loss of H⁺ from [Fe(OH)2(H2O)4]⁺ to give [Fe(OH)3(H2O)3] in water by PBE0-D3(BJ)/SMD//B3LYP-D4 with no outer waters and a literature proton hydration energy (remark: the same calculation in ωB97M-V/SMD missed its lab check; the method's mean absolute error on like measurements is 4.1 log units) -> −log₁₀ Ka (T = 25 °C) 7.6
surface reaction Al(N(CH3)2)2F(ads) → Al(N(CH3)2)F(ads) + N(CH3)2(ads) on Al3Ti(110) with Al termination by rev-vdW-DF2 (remark: this method puts whole depositions too far uphill) -> energy of reaction with all species adsorbed separately 0.15 eV
sapphire (Al2O3), substitutional C on the Al site, charge 0, C3 symmetry, local vibrational mode: the only one, 2-fold degenerate by HSE06 at r2SCAN's lattice (remark: its lab check passed, but had no case like this) -> harmonic vibrational wavenumber 1120 cm^-1
a Si dangling bond (backed by three Si) near the interface of HfO2/SiO2 on Si(001) (model 2), 0.8 Å into the Si from interface 1, the upper (001) face of Si against SiO2 by DFT-HSE06 (remark: one site in one model; shallow levels aren't counted) -> ground-state charge state in the p-type limit (EF at the Si VBM) 1 e, defect charge state with the Fermi level at the Si conduction band edge -1 e